DFT results

With r2SCAN+U, we obtain for BaCr2PaO8 [P-1] a 5p-projected electron count per Ba site in the occupied bands of 5.9, an occupied Ba 5p band center relative to the valence band maximum of -12.23 eV, a 3d-projected electron count per Cr site in the occupied bands of 3.9, an occupied Cr 3d band center relative to the valence band maximum of -4.32 eV, a 6d-projected electron count per Pa site in the occupied bands of 1.6 and an occupied Pa 6d band center relative to the valence band maximum of -4.85 eV.
Calculations on Ni2CuGa2 [P4/mbm] with r2SCAN yield a 4p-projected electron count per Ga site in the occupied bands of 2.5 and an occupied Ga 4p band centre relative to EF of -4.18 eV.
Calculations on Nd2Tc2O7 [Fd-3m] with r2SCAN yield a 5d-projected electron count per Nd site in the occupied bands of 1.2, an occupied Nd 5d band center relative to the valence band maximum of -4.40 eV, a 4d-projected electron count per Tc site in the occupied bands of 4.7, an occupied Tc 4d band center relative to the valence band maximum of -3.41 eV, a 2p-projected electron count per O site in the occupied bands of 4.9 and an occupied O 2p band center relative to the valence band maximum of -3.94 eV.
Calculations on hexagonal antiperovskite Ba3BiN with r2SCAN+rVV10 yield a 5p-projected electron count per Ba site in the occupied bands of 6.0, an occupied Ba 5p band center relative to the valence band maximum of -13.27 eV, a 6s-projected electron count per Bi site in the occupied bands of 1.8, an occupied Bi 6s band center relative to the valence band maximum of -9.56 eV, a 6p-projected electron count per Bi site in the occupied bands of 4.8 and an occupied Bi 6p band center relative to the valence band maximum of -1.09 eV.
With r2SCAN, we obtain for Ba7In2P2 [Cmmm] a 3p-projected electron count per P site in the occupied bands of 5.0 and an occupied P 3p band centre relative to EF of -2.24 eV.
With r2SCAN+U+rVV10, we obtain for KCaMnBr6 [P-31c] a 3p-projected electron count per K site in the occupied bands of 6.0, an occupied K 3p band centre relative to EF of -12.25 eV, a 3d-projected electron count per Mn site in the occupied bands of 5.1, an occupied Mn 3d band centre relative to EF of -3.86 eV, a 4p-projected electron count per Br site in the occupied bands of 5.6 and an occupied Br 4p band centre relative to EF of -1.72 eV.
Calculations on Cu(H2PO2)2 [P21/c] with r2SCAN+rVV10 yield a 3d-projected electron count per Cu site in the occupied bands of 9.2, an occupied Cu 3d band center relative to the valence band maximum of -1.67 eV, a 1s-projected electron count per H site in the occupied bands of 1.0, an occupied H 1s band center relative to the valence band maximum of -4.91 eV, a 3p-projected electron count per P site in the occupied bands of 1.9 and an occupied P 3p band center relative to the valence band maximum of -5.76 eV.
Calculations on ZnCr2GeO6 [R3] with r2SCAN+U yield a 3d-projected electron count per Zn site in the occupied bands of 9.9, an occupied Zn 3d band center relative to the valence band maximum of -4.98 eV, a 3d-projected electron count per Cr site in the occupied bands of 4.1, an occupied Cr 3d band center relative to the valence band maximum of -2.22 eV, a 4s-projected electron count per Ge site in the occupied bands of 0.6 and an occupied Ge 4s band center relative to the valence band maximum of -8.08 eV.
With r2SCAN, we obtain for CoRh4Ge2 [R-3m] a 3d-projected electron count per Co site in the occupied bands of 7.6, an occupied Co 3d band centre relative to EF of -2.11 eV, a 4d-projected electron count per Rh site in the occupied bands of 8.4, an occupied Rh 4d band centre relative to EF of -2.61 eV, a 4s-projected electron count per Ge site in the occupied bands of 1.4 and an occupied Ge 4s band centre relative to EF of -9.57 eV.
Calculations on ordered Ba0.8Ca0.2ZrO3 [P4/mmm] with r2SCAN yield a 5p-projected electron count per Ba site in the occupied bands of 5.9, an occupied Ba 5p band center relative to the valence band maximum of -10.75 eV, a 4d-projected electron count per Zr site in the occupied bands of 1.8, an occupied Zr 4d band center relative to the valence band maximum of -2.84 eV, a 2p-projected electron count per O site in the occupied bands of 5.1 and an occupied O 2p band center relative to the valence band maximum of -1.76 eV.
With r2SCAN, we obtain for RhCmO3 [Pnma] a 2p-projected electron count per O site in the occupied bands of 4.8 and an occupied O 2p band center relative to the valence band maximum of -4.10 eV.
With r2SCAN+rVV10, we obtain for C12H8FN2O2V [P-1] a 2p-projected electron count per C site in the occupied bands of 2.8, an occupied C 2p band center relative to the valence band maximum of -4.94 eV, a 2p-projected electron count per O site in the occupied bands of 4.7, an occupied O 2p band center relative to the valence band maximum of -1.96 eV, a 2p-projected electron count per F site in the occupied bands of 5.6 and an occupied F 2p band center relative to the valence band maximum of -3.45 eV.
Calculations on Rb2HPO4·2H2O [P21/c] with r2SCAN yield a 4p-projected electron count per Rb site in the occupied bands of 6.0, an occupied Rb 4p band center relative to the valence band maximum of -8.67 eV, a 1s-projected electron count per H site in the occupied bands of 0.4, an occupied H 1s band center relative to the valence band maximum of -6.58 eV, a 3p-projected electron count per P site in the occupied bands of 1.1 and an occupied P 3p band center relative to the valence band maximum of -4.50 eV.
With r2SCAN, we obtain for Pd6AuAl2 [Fmmm] a 4d-projected electron count per Pd site in the occupied bands of 9.4, an occupied Pd 4d band centre relative to EF of -2.85 eV, a 5d-projected electron count per Au site in the occupied bands of 9.6, an occupied Au 5d band centre relative to EF of -4.76 eV, a 3p-projected electron count per Al site in the occupied bands of 2.0 and an occupied Al 3p band centre relative to EF of -4.28 eV.
Calculations on Ba2EuPaO6 [P21/c] with r2SCAN yield a 6d-projected electron count per Pa site in the occupied bands of 1.8, an occupied Pa 6d band center relative to the valence band maximum of -3.15 eV, a 5f-projected electron count per Pa site in the occupied bands of 1.5, an occupied Pa 5f band center relative to the valence band maximum of -2.00 eV, a 2p-projected electron count per O site in the occupied bands of 4.9 and an occupied O 2p band center relative to the valence band maximum of -2.15 eV.
With r2SCAN, we obtain for Fr2RbAsF6 [Fm-3m] a 4p-projected electron count per Rb site in the occupied bands of 6.0, an occupied Rb 4p band center relative to the valence band maximum of -9.37 eV, a 4s-projected electron count per As site in the occupied bands of 1.8, an occupied As 4s band center relative to the valence band maximum of -7.24 eV, a 4p-projected electron count per As site in the occupied bands of 1.2 and an occupied As 4p band center relative to the valence band maximum of -5.34 eV.
Calculations on C4H10CdCl4F6N2 [C2/c] with r2SCAN+rVV10 yield a 2p-projected electron count per N site in the occupied bands of 3.9, an occupied N 2p band center relative to the valence band maximum of -7.39 eV, a 1s-projected electron count per H site in the occupied bands of 0.5, an occupied H 1s band center relative to the valence band maximum of -6.29 eV, a 4d-projected electron count per Cd site in the occupied bands of 10 and an occupied Cd 4d band center relative to the valence band maximum of -6.32 eV.
With r2SCAN, we obtain for Mg5Ag2In4 [Pbam] a 4d-projected electron count per Ag site in the occupied bands of 9.8, an occupied Ag 4d band centre relative to EF of -5.66 eV, a 5s-projected electron count per In site in the occupied bands of 1.5, an occupied In 5s band centre relative to EF of -5.47 eV, a 5p-projected electron count per In site in the occupied bands of 2.9 and an occupied In 5p band centre relative to EF of -2.97 eV.
Calculations on Mn3Cr4CmO12 [Im-3] with r2SCAN+U yield a 3d-projected electron count per Mn site in the occupied bands of 4.9, an occupied Mn 3d band center relative to the valence band maximum of -4.29 eV, a 3d-projected electron count per Cr site in the occupied bands of 4.1, an occupied Cr 3d band center relative to the valence band maximum of -2.72 eV, a number of electrons in occupied 6d states per curium atom of 1.1 and a center of gravity of occupied Cm 6d states relative to the valence band edge Ev of -4.28 eV.
Calculations on MnCo2ZnN [P4/mmm] with r2SCAN yield a 3d-projected electron count per Mn site in the occupied bands of 5.7, an occupied Mn 3d band centre relative to EF of -2.92 eV, a 3d-projected electron count per Co site in the occupied bands of 7.8, an occupied Co 3d band centre relative to EF of -2.26 eV, a 3d-projected electron count per Zn site in the occupied bands of 10 and an occupied Zn 3d band centre relative to EF of -7.52 eV.
Calculations on GdPaO4 [R-3m] with r2SCAN yield a 5d-projected electron count per Gd site in the occupied bands of 1.1, an occupied Gd 5d band center relative to the valence band maximum of -2.40 eV, a 4f-projected electron count per Gd site in the occupied bands of 7.1, an occupied Gd 4f band center relative to the valence band maximum of -2.05 eV, a 6d-projected electron count per Pa site in the occupied bands of 1.5 and an occupied Pa 6d band center relative to the valence band maximum of -3.22 eV.
With r2SCAN, we obtain for Y2AgGa3 [P63/mmc] a 4d-projected electron count per Y site in the occupied bands of 2.1, an occupied Y 4d band centre relative to EF of -2.34 eV, a 4d-projected electron count per Ag site in the occupied bands of 9.7, an occupied Ag 4d band centre relative to EF of -5.45 eV, a 4s-projected electron count per Ga site in the occupied bands of 1.1 and an occupied Ga 4s band centre relative to EF of -6.87 eV.
With r2SCAN, we obtain for Ag6ZnIn [R-3] a 4d-projected electron count per Ag site in the occupied bands of 9.9, an occupied Ag 4d band centre relative to EF of -4.91 eV, a 3d-projected electron count per Zn site in the occupied bands of 10, an occupied Zn 3d band centre relative to EF of -7.49 eV, a 5s-projected electron count per In site in the occupied bands of 1.5 and an occupied In 5s band centre relative to EF of -5.76 eV.
Calculations on Pd2InSb [P-6m2] with r2SCAN yield a 5s-projected electron count per Sb site in the occupied bands of 1.6, an occupied Sb 5s band centre relative to EF of -9.51 eV, a 5p-projected electron count per Sb site in the occupied bands of 3.2 and an occupied Sb 5p band centre relative to EF of -3.47 eV.
With r2SCAN, we obtain for La2CeN3 [C2/c] a 5d-projected electron count per La site in the occupied bands of 1.4, an occupied La 5d band centre relative to EF of -2.44 eV, a 4f-projected electron count per La site in the occupied bands of 0.2, an occupied La 4f band centre relative to EF of -2.16 eV, a 5d-projected electron count per Ce site in the occupied bands of 1.6 and an occupied Ce 5d band centre relative to EF of -2.60 eV.
With r2SCAN+rVV10, we obtain for GaNbO4 [I-4] a 4s-projected electron count per Ga site in the occupied bands of 0.4, an occupied Ga 4s band center relative to the valence band maximum of -5.21 eV, a 4p-projected electron count per Ga site in the occupied bands of 0.7, an occupied Ga 4p band center relative to the valence band maximum of -2.93 eV, a 4d-projected electron count per Nb site in the occupied bands of 2.6 and an occupied Nb 4d band center relative to the valence band maximum of -2.60 eV.
Calculations on Ac5Am [Cmmm] with r2SCAN yield a 6d-projected electron count per Ac site in the occupied bands of 2.2, an occupied Ac 6d band centre relative to EF of -1.08 eV, a 5f-projected electron count per Ac site in the occupied bands of 0.2, an occupied Ac 5f band centre relative to EF of -0.80 eV, a 6d-projected electron count per Am site in the occupied bands of 1.8 and an occupied Am 6d band centre relative to EF of -1.12 eV.
Calculations on C4H14MgN2O10P2 [P21] with r2SCAN+rVV10 yield a 3p-projected electron count per P site in the occupied bands of 1.5, an occupied P 3p band center relative to the valence band maximum of -5.25 eV, a 2p-projected electron count per O site in the occupied bands of 5.0 and an occupied O 2p band center relative to the valence band maximum of -2.77 eV.
With r2SCAN+rVV10, we obtain for LiAgIn2I4 [P2/m] a 4d-projected electron count per Ag site in the occupied bands of 9.9, an occupied Ag 4d band center relative to the valence band maximum of -3.46 eV, a 5s-projected electron count per In site in the occupied bands of 1.9, an occupied In 5s band center relative to the valence band maximum of -3.38 eV, a 5p-projected electron count per In site in the occupied bands of 1.0 and a 5p-projected electron count per I site in the occupied bands of 5.4.
Calculations on Pd8GaTe2 [C2/m] with r2SCAN yield a 5s-projected electron count per Te site in the occupied bands of 1.7, an occupied Te 5s band centre relative to EF of -12.79 eV, a 5p-projected electron count per Te site in the occupied bands of 3.9 and an occupied Te 5p band centre relative to EF of -5.16 eV.
With r2SCAN, we obtain for Mg4Ag3Zn [R-3m] a 4d-projected electron count per Ag site in the occupied bands of 9.9, an occupied Ag 4d band centre relative to EF of -5.46 eV, a 3d-projected electron count per Zn site in the occupied bands of 10 and an occupied Zn 3d band centre relative to EF of -7.68 eV.
With r2SCAN, we obtain for CaSc2Pd4Ga [R-3m] a 4p-projected electron count per Ga site in the occupied bands of 2.6 and an occupied Ga 4p band centre relative to EF of -3.11 eV.